formula  space group  method  remark  result
LuWO4  Cmmm, no. 65  GGA-PBEsol  -  B_0 201 GPa
AgMgSn  I4mm, no. 107  HSE  doubtful: it relaxed to a cell whose proportions differ from the given one's by over 8%  elastic constant C44 -3.94 GPa
Zn4SSe3  Cm, no. 8  GGA-PBEsol  -  wavenumber of the lowest-lying optical phonon at the Brillouin zone centre (negative if imaginary) 53.59 cm⁻¹
Mg3La3CuAu2Zn3  Imm2, no. 44  PET-OMat-S (machine-learned potential)  -  ΔE_f -0.42 eV/atom